Computed values

the gas-phase dissociative electron attachment e⁻ + WF2(OH) → WF(OH) + F⁻ by CCSD(T)//ωB97X-D3(BJ) (remark: not checked against measurements; a ground state's spin is unsure) => 0 K thermochemical limit for the reaction 1.92 eV
the gas-phase dissociative ionization e⁻ + POBr2 → POBr + Br⁺ + 2 e⁻ by B2GP-PLYP-D3(BJ)//ωB97X-D3(BJ) (remark: not checked against measurements) => 0 K thermochemical limit for the reaction 12.73 eV
gas-phase DI channel e⁻ + MoCl₃Br → 2e⁻ + MoCl₂Br⁺ + Cl by CCSD(T)//ωB97X-D3(BJ) (remark: not checked against measurements; some of this molecule's thresholds have a large triples correction) => 0 K thermochemical limit for the reaction 12.22 eV
gas-phase DEA reaction e⁻ + CrS → Cr⁻ + S by PBE0-D3(BJ)//ωB97X-D3(BJ) (remark: not checked against measurements) => 0 K thermochemical limit for the reaction 2.76 eV
gas-phase dissociative ionization e⁻ + PtMe(cod) → PtMe⁺ + cod + 2 e⁻, cod: 1,5-cyclooctadiene by r2SCAN-D4//ωB97X-D3(BJ) (remark: not checked against measurements; lacks the spin-orbit correction) => 0 K thermochemical limit for the reaction 11.58 eV
gas-phase dissociative ionization e⁻ + MoCl3(NCMe)2 → MoCl3(NCMe) + MeCN⁺ + 2 e⁻, NCMe: acetonitrile by B2GP-PLYP-D3(BJ)//ωB97X-D3(BJ) (remark: not checked against measurements) => 0 K thermochemical limit for the reaction 13.21 eV
gas-phase DEA pathway from HfCl₃(OSiH₃) to the fragment anion SiH₃O⁻ and its neutral counterpart HfCl₃ by B2GP-PLYP-D3(BJ)//ωB97X-D3(BJ) (remark: not checked against measurements) => 0 K thermochemical limit for the reaction 3.04 eV
dipolar dissociation (DD) channel e⁻ + SiFBrI → F⁻ + [SiBrI]⁺ + e⁻ (gas phase) by PBE0-D3(BJ)//ωB97X-D3(BJ) (remark: not checked against measurements) => 0 K thermochemical limit for the reaction 10.26 eV
gas-phase dissociative electron attachment e⁻ + SiMe3(OEt) → SiMe2(OEt)⁻ + CH3 by r2SCAN-D4//ωB97X-D3(BJ) (remark: not checked against measurements) => 0 K thermochemical limit for the reaction 2.86 eV
gas-phase dissociative electron attachment e⁻ + AlMe3(thf) → AlMe2(thf)⁻ (as loosely held pieces) + CH3, thf: tetrahydrofuran by PBE0-D3(BJ)//ωB97X-D3(BJ) (remark: not checked against measurements) => 0 K thermochemical limit for the reaction 3.26 eV
gas-phase dissociative ionization e⁻ + InMe(OSiH3) → In(OSiH3) + CH3⁺ + 2 e⁻ by ωB97M-V//ωB97X-D3(BJ) (remark: not checked against measurements) => 0 K thermochemical limit for the reaction 10.29 eV
gas-phase dissociative ionization e⁻ + Hdmamp → (CH3)2NCHC(CH3)2OH + H⁺ + 2 e⁻, parent molecule: 1-dimethylamino-2-methyl-2-propanol by ωB97M-V//ωB97X-D3(BJ) => 0 K thermochemical limit for the reaction 17.34 eV